At the r2SCAN+rVV10 level, GeSb2Se4 in R-3m (-2.25% uniaxial strain along [0001]) shows a lowest optical phonon at the zone centre (negative if imaginary) of -26.65 cm⁻¹.